LaSF (P4/nmm), +3% biaxial strain in the (001) plane by DFT (PBEsol) → out-of-plane strain ε⊥ for the (001) orientation -3.139 %